{"compound": "Bi3SbTe6", "space_group": "R-3m, no. 166", "system": "interstitial silver atom, ordered alloy", "method": "DD-RSH-CAM", "dNN(Ag–Te) at q = +1 [Å]": 2.94}